Computed values

* AuAsS₄ in P1̄, #2: r2SCAN+rVV10 shifted to the HSE06 gap calculated E_onset − Eg 0.43 eV, absorption threshold for vertical transitions at α = 10 μm⁻¹ 2.85 eV, α_dir(589 nm) 0.00 per μm, limiting efficiency of a 0.5-micrometre-thick solar cell based on the direct absorption spectrum 12.9 %
* AgBiS2 in R-3m: r2SCAN shifted to the HSE06 gap+SOC calculated E_onset − Eg 0.69 eV, absorption threshold for vertical transitions at α = 10 μm⁻¹ 1.64 eV, α_dir(589 nm) 34 per μm, limiting efficiency of a 0.5-micrometre-thick solar cell based on the direct absorption spectrum 12.5 %
* K2Er2HfSe6 in C2/m: r2SCAN+rVV10 shifted to the HSE06 gap (remark: 4f levels left out) calculated E_onset − Eg 0.86 eV, absorption threshold for vertical transitions at α = 10 μm⁻¹ 3.28 eV, α_dir(589 nm) 0.00 per μm, limiting efficiency of a 0.5-micrometre-thick solar cell based on the direct absorption spectrum 2.3 %
* GdBi₂O₄I in P4/mmm, #123: r2SCAN shifted to the HSE06 gap calculated E_onset − Eg 0.51 eV, absorption threshold for vertical transitions at α = 10 μm⁻¹ 3.51 eV, α_dir(589 nm) 0.00 per μm, limiting efficiency of a 0.5-micrometre-thick solar cell based on the direct absorption spectrum 7.5 %
* Rb2WI2Br4 in I4/mmm: r2SCAN+U+rVV10 shifted to the HSE06 gap calculated E_onset − Eg 1.01 eV, absorption threshold for vertical transitions at α = 10 μm⁻¹ 2.37 eV, α_dir(589 nm) 0.59 per μm, limiting efficiency of a 0.5-micrometre-thick solar cell based on the direct absorption spectrum 12.2 %
* SrDy2S4 in Pnma: r2SCAN shifted to the HSE06 gap (remark: 4f levels left out) calculated E_onset − Eg 0.75 eV, absorption threshold for vertical transitions at α = 10 μm⁻¹ 4.02 eV, α_dir(589 nm) 0.00 per μm, limiting efficiency of a 0.5-micrometre-thick solar cell based on the direct absorption spectrum 2.0 %
* CsCdPuTe₃ in Cmcm, #63: r2SCAN+rVV10 shifted to the HSE06 gap calculated E_onset − Eg 0.54 eV, absorption threshold for vertical transitions at α = 10 μm⁻¹ 2.46 eV, α_dir(589 nm) 0.15 per μm, limiting efficiency of a 0.5-micrometre-thick solar cell based on the direct absorption spectrum 13.1 %
* AcCdPO in P4/nmm, #129: r2SCAN shifted to the HSE06 gap calculated E_onset − Eg 0.14 eV, absorption threshold for vertical transitions at α = 10 μm⁻¹ 2.87 eV, α_dir(589 nm) 0.47 per μm, limiting efficiency of a 0.5-micrometre-thick solar cell based on the direct absorption spectrum 17.9 %
* TlYS₂ in R3̄m, #166: r2SCAN+rVV10 shifted to the HSE06 gap calculated E_onset − Eg 1.23 eV, absorption threshold for vertical transitions at α = 10 μm⁻¹ 3.71 eV, α_dir(589 nm) 0.00 per μm, limiting efficiency of a 0.5-micrometre-thick solar cell based on the direct absorption spectrum 1.3 %
* LiAcPuO₅ in C2/c, #15: r2SCAN shifted to the HSE06 gap calculated E_onset − Eg 0.07 eV, absorption threshold for vertical transitions at α = 10 μm⁻¹ 2.84 eV, α_dir(589 nm) 0.00 per μm, limiting efficiency of a 0.5-micrometre-thick solar cell based on the direct absorption spectrum 5.7 %
* Ag2TcBr4F2 in P-1: r2SCAN+rVV10 shifted to the HSE06 gap calculated E_onset − Eg 0.17 eV, absorption threshold for vertical transitions at α = 10 μm⁻¹ 2.64 eV, α_dir(589 nm) 0.00 per μm, limiting efficiency of a 0.5-micrometre-thick solar cell based on the direct absorption spectrum 12.8 %
* AcMgPbI in R-3m: r2SCAN+rVV10 shifted to the HSE06 gap calculated E_onset − Eg 0.35 eV, absorption threshold for vertical transitions at α = 10 μm⁻¹ 1.79 eV, α_dir(589 nm) 19 per μm, limiting efficiency of a 0.5-micrometre-thick solar cell based on the direct absorption spectrum 21.8 %